First-principles data

At the r2SCAN meta-GGA level, beta-Hf$_2$O(PO$_4$)$_2$ shows an elastic constant C$_{44}$ of 62.5 GPa, an elastic constant C$_{55}$ of 62.2 GPa and an elastic constant C$_{66}$ of 45.6 GPa.

According to GW (G0W0 from r2SCAN), the magnesium beryllium tin phosphide MgBeSn$_2$P$_4$ (space group I$\bar{4}$) has a calculated minimum direct band gap of 2.09 eV, a quasiparticle residue at the top of the valence band of 0.76, a Z(CBM) of 0.78, a calculated E$_g$ (with SOC) of 2.02 eV and a calculated lowest direct energy gap with spin–orbit effects of 2.07 eV.

At the r2SCAN meta-GGA level, the lithium chromium hafnium sulfide Li$_2$CrHfS$_4$ (space group P2/m) shows a N(E$_F$) including spin-orbit coupling of 0.29 per eV per atom and a spin-orbit-corrected cohesive energy E$_{coh}$ of 4.54 eV per atom.

At the r2SCAN meta-GGA level, the silver bismuth fluoride AgBiF$_4$ (space group I4$_1$/amd) shows a m$_e$* (∥ ab) of 0.87 mₑ and a c-axis electron effective mass of 13 mₑ.

At the r2SCAN meta-GGA level, PbY2O5 (space group Pbam) shows an electron effective mass for density of states calculations of 0.33 mₑ, a conduction-band effective DOS at 300 K of 4.8e+18 cm^-3, an energy of the next conduction band above the lowest one of 1.64 eV, a m$_h$ of 3.3 mₑ, a hole DOS effective mass of 5.4 mₑ and a VB effective density of states at 300 K of 3.1e+20 cm^-3.

According to r2SCAN meta-GGA, the Fe-Ni compound FeNi$_2$ (space group Cmcm) has an ε$_2$^inter(0.5 eV) of 60, an ε$_2$^inter(0.75 eV) of 39, an ε$_2$^inter(1 eV) of 26, an ε$_2$^inter(1.25 eV) of 26, an ε$_2$^inter(1.5 eV) of 28 and an ε$_2$^inter(2 eV) of 25.

At the r2SCAN meta-GGA level, the Sr-Ir-Zn compound Sr$_2$IrZn (space group Amm2) shows a ΔE$_f$ of -0.30 eV per atom.

At the HSE06 hybrid DFT level, Ag$_2$CdGeTe$_4$ (space group I$\bar{4}$2m) shows a calculated band gap of 0.56 eV.

According to r2SCAN+rVV10 shifted to the HSE06 gap, the barium magnesium antimonide Ba$_2$Mg$_2$Sb$_3$ (space group C2/m) has a calculated energy difference ΔE (absorption onset minus band gap) of 0.22 eV, a direct absorption edge (α = 10 μm⁻¹) of 1.74 eV, a direct optical absorption coefficient α at λ = 589 nm of 9.6 per μm and a η$_{max}$ of an ideal 0.5 μm thick solar cell (direct transitions only) of 19.1 %.

At the r2SCAN+rVV10 shifted to the HSE06 gap level, C$_8$H$_{12}$N$_6$O$_7$ (space group P2$_1$) shows a direct absorption edge (α = 1 μm⁻¹) of 3.58 eV, a calculated energy difference ΔE (absorption onset minus band gap) of 0.15 eV, a direct absorption edge (α = 10 μm⁻¹) of 4.41 eV, a direct optical absorption coefficient α at λ = 589 nm of 0.00 per μm and a η$_{max}$ of an ideal 0.5 μm thick solar cell (direct transitions only) of 0.8 %.

At the r2SCAN+rVV10 level, K2PdBr2Cl4 (space group I4/mmm) shows an energy separation between the two highest valence bands of 0.00 eV.

At the r2SCAN+rVV10 level, K$_2$SbCl$_5$ (space group P2$_1$/c) shows a m$_h$ at 6° to [100] of 2.0 mₑ, a hole effective mass m$_h$* at 6° from the (001) normal of 16 mₑ and a hole effective mass along the b axis of 24 mₑ.

At the r2SCAN meta-GGA level, the Sr-Pd-Pt compound Sr$_2$PdPt (space group P2$_1$/m) shows a position of the reflectivity dip of 530 nm and a reflectance at the dip of 40 %.

According to r2SCAN meta-GGA, the Mg-Pd-Ga compound Mg$_3$Pd$_2$Ga$_2$ (space group R$\bar{3}$m) has a magnitude of the Ga quadrupole coupling constant of 39.6 MHz and a highest pure quadrupole resonance frequency of gallium of 19.8 MHz.

At the r2SCAN+rVV10 shifted to the HSE06 gap level, the thallium yttrium selenide TlYSe$_2$ (space group R$\bar{3}$m) shows a refractive index at 589 nm (E ⊥ c) of 2.94 and a n (E ∥ c, λ = 589 nm) of 3.08.

According to r2SCAN meta-GGA, the Ba-Cu-Zn compound Ba$_6$Cu$_2$Zn (space group Immm) has a saturation magnetic polarisation J$_s$ of 0.002 T and a degree of spin polarisation at the Fermi energy of -27 %.